Calculated properties

CuGeScTe3 in #63 was studied in r2SCAN+rVV10, where its mean Bader basin volume (Cu) equals 14.0 Å³, its mean Bader basin volume (Sc) equals 11.7 Å³, its mean Bader basin volume (Ge) equals 22.6 Å³ and its mean Bader basin volume (Te) equals 36.0 Å³.
Within r2SCAN+rVV10, Si2Se3S in Cm is found to have an elastic constant (C44) of 1.0 GPa, an elastic constant (C55) of 2.5 GPa, an elastic constant (C66) of 5.9 GPa, an elastic constant (C15) of -3.5 GPa, an elastic constant (C25) of 2.4 GPa and an elastic constant (C35) of 2.9 GPa.
Within DFT (r2SCAN), FeTa4Zn in #124 is found to have a largest spin moment within a sphere of 1.64 μB.
GeNi2Si in #11 was studied in DFT (r2SCAN), where its states at the Fermi level equals 0.27 per eV per atom.
Within DFT (r2SCAN), Co2Ge3Y2 in #63 is found to have an electrons per atom (filled shells, Y 4d) of 2.3, a band centre from the Fermi level (filled shells, Y 4d) of -2.71 eV, an electrons per atom (filled shells, Co 3d) of 7.8, a band centre from the Fermi level (filled shells, Co 3d) of -2.26 eV, an electrons per atom (filled shells, Ge 4s) of 1.3 and a band centre from the Fermi level (filled shells, Ge 4s) of -9.23 eV.
Within r2SCAN+rVV10, Sn4SrTe5 in #71 is found to have an electron mass (along b) of 0.053 m_e, an electron mass (along a) of 0.49 m_e and an electron mass (along c) of 0.95 m_e.
AgBa6I3Se2 in #12 was studied in r2SCAN+rVV10, where its field gradient Vzz (Ag) equals -0.46 ×10²¹ V/m², its field gradient's asymmetry (Ag) equals 0.13, its field gradient Vzz (Se) equals 2.11 ×10²¹ V/m² and its field gradient's asymmetry (Se) equals 0.01.
Li2PaRb2Se4 in #12 was studied in r2SCAN+rVV10, where its magnetic moment equals 0.0 μB/atom.
Within DFT (r2SCAN), CrPd3Ti4 in #123 is found to have an electrons per atom (filled shells, Ti 3d) of 2.8, a band centre from the Fermi level (filled shells, Ti 3d) of -1.84 eV, an electrons per atom (filled shells, Cr 3d) of 5.2, a band centre from the Fermi level (filled shells, Cr 3d) of -1.78 eV, an electrons per atom (filled shells, Pd 4d) of 9.2 and a band centre from the Fermi level (filled shells, Pd 4d) of -3.86 eV.
Within r2SCAN+rVV10, Rb6H5Cl in C2/m is found to have a volume of 28 Å³/atom.
Within DFT (r2SCAN), Ga2IrPd in #123 is found to have an interband ε2 (0.5 eV) of 16, an interband ε2 (0.75 eV) of 17, an interband ε2 (1 eV) of 15, an interband ε2 (1.25 eV) of 12, an interband ε2 (1.5 eV) of 13 and an interband ε2 (2 eV) of 16.
CsO8Pu2 in #1 was studied in DFT (r2SCAN), where its electron density of states mass equals 15 m_e, its effective density of conduction states at 300 K equals 1.5e+21 per cm³, its distance to the next conduction band of its spin equals 0.71 eV, its distance to the conduction bottom of the other spin equals 0.22 eV, its hole mass equals 45 m_e and its hole density of states mass equals 19 m_e.
Within r2SCAN + SOC, HSe2V in #160 is found to have a valence spin splitting of 1 meV and a conduction spin splitting of 10 meV.
AgBr4Y in #12 was studied in DFT (r2SCAN), where its r2SCAN gap without the coupling equals 2.37 eV.
Within DFT (r2SCAN), Te2Ti6V in #189 is found to have a resistivity times mean free path along worst axis of 58.3 ×10⁻¹⁶ Ω m² and a spin polarisation of current of 76 %.
Ag2PRbSSe3 in #8 was studied in r2SCAN+rVV10, where its energy above hull equals 13 meV/atom, its cohesive energy equals 3.23 eV/atom and its density equals 5.00 g/cm³.
BiNpRb2S4 in #10 was studied in hybrid DFT (HSE06), where its theoretical band gap equals 1.8 eV.
Y3NbN4 in Cmmm was studied in DFT (r2SCAN), where its wavelength (dip in reflectance) equals 540 nm and its reflectance (dip in reflectance) equals 15 %.
Within DFT (r2SCAN), Ba3In2NpO9 in #164 is found to have a hole mass (in the ab plane) of 4.5 m_e and a hole mass (along c) of 30 m_e.
AlBiCo2Nb2 in #122 was studied in DFT (r2SCAN), where its electron effective mass equals 0.79 m_e.
Al3Pd2Rh in #123 was studied in DFT (r2SCAN), where its formation energy equals -1.0 eV/atom.
F2Li3O4V2 in #11 was studied in r2SCAN+U, where its electron mass (along a) equals 3.9 m_e and its electron mass (along b) equals 7.3 m_e.
Ir2MnNi in #119 was studied in DFT (r2SCAN), where its shear modulus equals 123 GPa, its Young's modulus equals 317 GPa, its Poisson ratio equals 0.29, its density equals 15.8 g/cm³, its hydrostatic bulk modulus equals 253 GPa and its universal anisotropy index equals 0.86.
Within DFT (r2SCAN), AsS2Sc4Si in #10 is found to have a field gradient Vzz (Si) of 0.47 ×10²¹ V/m², a field gradient's asymmetry (Si) of 0.56, a field gradient Vzz (As) of -0.36 ×10²¹ V/m², a field gradient's asymmetry (As) of 0.88, a quadrupole coupling size (As) of 2.73 MHz and a highest NQR line (As) of 1.53 MHz.
TlIF6 in R-3m was studied in DFT (r2SCAN), where its theoretical least direct gap with spin-orbit coupling equals 3.55 eV.
Al12Ni7Y2 in #174 was studied in DFT (r2SCAN), where its reflectance (450 nm) equals 48 %, its reflectance (550 nm) equals 50 %, its reflectance (633 nm) equals 51 % and its reflectance (650 nm) equals 52 %.
Within DFT (r2SCAN), YFe2P2 in I4/mmm is found to have a plasma frequency of 3.17 eV, a rms Fermi velocity of 3.90 ×10⁵ m/s, a resistivity times mean free path of 19.9 ×10⁻¹⁶ Ω m², a lowest plasma frequency of 2.73 eV, a highest plasma frequency of 3.37 eV and a resistivity times mean free path along best axis of 17.3 ×10⁻¹⁶ Ω m².
YTeBr in Pmmn was studied in r2SCAN+rVV10, where its electron effective mass equals 0.98 m_e.
Within r2SCAN+rVV10, BaPb5S6 in C2/m is found to have an energy above hull of 6 meV/atom, a cohesive energy of 3.98 eV/atom, a density of 6.93 g/cm³ and a formation energy with spin-orbit coupling of -0.860 eV/atom.
AsLaSe in #11 was studied in r2SCAN+rVV10, where its states at the Fermi level equals 0.013 per eV per atom.
Ce2GeNbN5 in Cmc21 was studied in DFT (r2SCAN), where its magnetic moment equals 0.0 μB/atom.
CoGa2 in #139 was studied in DFT (r2SCAN), where its magnetic moment equals 0.0 μB/atom.